First-principles data

Task: estimate the LDA result for La/V co-substituted rutile TiO2 (1 La and 1 V per 16 f.u., each replacing one Ti) (lowest-energy arrangement identified, unstressed, P1, a ≤ b in the ideal rutile setting, single-domain constant-strain response at 0 K) (remark: the same calculation in r2SCAN+rVV10 missed its lab check; the rutile cell is partly reconstructed; the rutile cell can't hold a distortion that may lower it; the cell is polar, so this may be a frozen ferroelectric's response; undoped rutile TiO2 comes out much too soft).
Answer: lowest principal static permittivity 74.3, middle principal static permittivity 133 and highest principal static permittivity 229

Q: What does r²SCAN+rVV10 with PBEsol's Born charges and ε∞ give for Mg/La co-doped BaTiO3 perovskite (1 Mg replacing Ti and 2 La replacing Ba per 8 f.u.) (lowest-energy config. found, zero-stress cell, s.g. Cm, pc axes a ≤ b ≤ c, monodomain, const. strain, 0 K) (remark: this method missed its lab check; functionals disagree on whether it's polar; the cell is polar, so this may be a frozen ferroelectric's response)?
A: The lowest principal static permittivity is 41.6, the middle principal static permittivity is 64.9 and the highest principal static permittivity is 306.

Q: What does GGA-PBEsol give for rock-salt MgO with 2 Zr for Mg and 2 Mg vacancies in 16 formula units (lowest arrangement found, stress-free, space group C2/m, pseudocubic axes a ≤ b ≤ c, single domain at 0 K and fixed strain) (remark: the same calculation in r2SCAN+rVV10 missed its lab check; r2SCAN+rVV10 misses the rise in permittivity seen in real (Be,Mg)O films)?
A: The lowest principal static permittivity is 10.6, the middle principal static permittivity is 14.4 and the highest principal static permittivity is 15.9.

Task: estimate the LDA result for Pb-doped Sr4Ti3O10 (Ruddlesden-Popper phase, 4 Sr replaced per 2 formula units) (lowest-energy arrangement found, stress-free, space group P1, axes of the ideal Ruddlesden-Popper cell with a ≤ b, single domain at 0 K, clamped strain) (remark: the same calculation in r2SCAN+rVV10 missed its lab check; the cell is polar, so this may be a frozen ferroelectric's response).
Answer: lowest principal static permittivity 79.1, middle principal static permittivity 139 and highest principal static permittivity 171